r²SCAN predicts that a Ga atom (bonded to 4 O; 3.65 Å from the defect) at an O vacancy holding one H (charge +1; as H on metal; the missing O was bonded to 1 In, 1 Ga and 2 Zn; nearest metals Ga at 1.9 Å, In at 2.3 Å, Zn at 2.6 Å, Zn at 3.1 Å and In at 3.6 Å) in non-crystalline InGaZnO$_{4}$ (remark: such values missed their lab check; a learned potential made the glass; includes a lasting rearrangement of the glass) has a NQCC C_Q for Ga-71 of 13.5 MHz and an EFG asymmetry parameter η of 0.30.

RPBE//r2SCAN+rVV10 predicts that the reaction O(surface) + 2 HBr(g) → 2 Br(surface) + H2O(g) on rearranged clean β-Ga$_{2}$O$_{3}$(010) following O → 2 Br substitution at 5.1 sites/nm² (1.37 nm² cell) (remark: not checked against measurements; a rebuilt layer, which a real surface needn't reach) has a mean energy change of the reaction on going from zero to this coverage of -1.21 eV and a mean energy of reaction for raising the coverage from 2.9 per nm² to this value of -0.38 eV.

binary-encounter-Bethe (BEB) theory on Hartree-Fock orbitals with an ωB97M-V threshold predicts that gaseous W(NtBu)(NMe2)2 (name: (tert-butylimido)bis(dimethylamido)tungsten) (remark: not checked against measurements; Hartree-Fock's electronic state may differ from DFT's) has a total ionisation cross section σ$_{ion}$ for 50 eV electrons of 32.2 Å², a total ionisation cross section σ$_{ion}$ for 70 eV electrons of 34.0 Å², a total ionisation cross section σ$_{ion}$ for 100 eV electrons of 33.0 Å², a total ionisation cross section σ$_{ion}$ for 200 eV electrons of 26.1 Å², a total ionisation cross section σ$_{ion}$ for 500 eV electrons of 15.3 Å² and a total ionisation cross section σ$_{ion}$ for 1000 eV electrons of 9.29 Å².

r2SCAN+rVV10 gives Hf$_{0.5}$Zr$_{0.5}$O$_{2}$ in the orthorhombic Pbcn structure with 6.25% Al and 6.25% Ta substitution on the cation sublattice (stress-free, one quasi-random Hf14Zr14Al2Ta2O64 cell) a crystal volume per cation-sublattice site of 35.64 Å³.

rev-vdW-DF2 predicts that the reaction CNH2* → CNH* + H* on Sc/Si-terminated ScSi(010) (axes c < a < b) has a N-H separation at the saddle point for the dissociating bond of 1.38 Å, a rigid-slab imaginary frequency at the first-order saddle point, given as a positive number of 1338 1/cm, a transition-state net Bader charge of the adsorbate of -1.34 e and a ZPVE correction to the forward barrier height of -0.23 eV.

r2SCAN-D4//ωB97X-D3(BJ) gives the gas-phase dissociation Si(vinyl)F3 → SiF3 + C2H3 (remark: not checked against measurements) a bond dissociation energy at 0 K of 4.29 eV.

r2SCAN-D4//ωB97X-D3(BJ) gives the gas-phase dissociative electron attachment e⁻ + Cu(hfac)(vtms) → Cu(vtms) + hfac⁻ (hfac: hexafluoroacetylacetonato, vtms: vinyltrimethylsilane) (remark: not checked against measurements) a thermochemical threshold E$_{th}$(0 K) of 1.36 eV.

HSE06-D3(BJ)//r2SCAN+rVV10 gives the reaction Al(CH3)* + 2 F* → Al vacancy + AlF2(CH3)(g) at a top Al atom (originally bonded to 3 O and 3 F) on fluorinated α-Al2O3(0001), with 15.3 F per nm² (1.37 nm² cell) (remark: not checked against measurements) a desorption energy of the etching product of 3.44 eV.